[HSE06] MgZn3Se4 in P-43m, Sr on Mg's site, an ordered alloy (remark: a charge may not be stable; a further charge may be stable): highest stable charge = 2 e, lowest stable charge = 0.00 e
[HSE06] ordered AlSb0.125As0.875 in F-43m, no. 216, Ta on the Al site, ordered alloy, 16e site, CN = 4 (As), mean bond 2.48 Å (remark: a charge may not be stable): highest stable charge = 2 e
[r2SCAN+rVV10 with HSE06 band edges] rhombohedral Bi2Se3 in R-3m, Si on Bi's site (remark: this method missed its lab check): highest stable charge = 1 e, lowest stable charge = 0.00 e
[HSE06] ordered Ga0.875Al0.125As in F-43m, no. 216, Ni on the Al site, alloy with an ordered atomic arrangement (remark: this method missed its lab check): highest stable charge = 0.00 e
[DD-RSH-CAM] ordered Mg0.5Zn0.5O in Pmc21, no. 26, Ni interstitial defect, alloy with an ordered atomic arrangement (remark: a lower state may be missing; a further charge may be stable; this method missed its lab check): highest stable charge = 2 e, lowest stable charge = 0.00 e
[HSE06] monoclinic hafnium oxide, Br on the O site, at the 4e position, surrounded by 3 hafnium and 1 oxygen atoms averaging 2.19 Å away (remark: a further charge may be stable; this method missed its lab check): highest stable charge = 3 e
[HSE06] ZnO (zinc oxide), P on the O site (remark: a further charge may be stable; not checked against measurements): highest stable charge = 5 e, lowest stable charge = -1 e
[HSE06] ordered Mg0.125Zn0.875Se in F-43m, no. 216, Ti interstitial defect, alloy with an ordered atomic arrangement (remark: a lower state may be missing; a charge may not be stable; a further charge may be stable; this method missed its lab check): highest stable charge = 3 e
[DD-RSH-CAM] ordered Ga0.75Al0.25P in P-43m, no. 215, Zn on the Ga site, alloy with an ordered atomic arrangement (remark: this method missed its lab check): highest stable charge = 0.00 e, lowest stable charge = -1 e
[DD-RSH-CAM] BiSbTe3 in P2/m, no. 10, H interstitial defect, alloy with an ordered atomic arrangement (remark: a charge may not be stable; a lower state may be missing; a further charge may be stable; this method missed its lab check): highest stable charge = 1 e, lowest stable charge = -1 e
[DD-RSH-CAM] ordered Mg0.75Cd0.25Te in P-43m, no. 215, C on the Mg site, alloy with an ordered atomic arrangement: highest stable charge = 2 e, lowest stable charge = -3 e
[HSE06] ordered In0.25Al0.75As in P-43m, no. 215, Cu on the Al site, alloy with an ordered atomic arrangement (remark: this method missed its lab check): highest stable charge = 0.00 e, lowest stable charge = -2 e